Calculated properties

KFeF4 in Cmcm by r2SCAN+U → elastic shear modulus 26 GPa, E-modulus 65 GPa